Computed values

At the r2SCAN meta-GGA level, Al on Si's site next to B on Si's site in diamond cubic Si (Fd-3m) (charge -1, C3v symmetry, local vibrational mode: the only one, 2-fold degenerate) shows a kinetic energy distribution (KED) fraction for the B atom in the defect of 0.79, a kinetic energy fraction of the mode localized on a Si neighbor at 2.04 Å from the defect B of 0.07, a mode KE fraction on one Si at 2.05 Å from defect B (higher of 2 values) of 0.06 and a lower of the kinetic energy distribution (KED) fractions for the 2 silicon atoms 2.05 Å from the defect's boron of 0.06.